Rb2RuCl5Br (100) surface (I4mm, #107), thickness t = 7.0 Å / r2SCAN meta-GGA / net spin moment: 0.22 μB per atom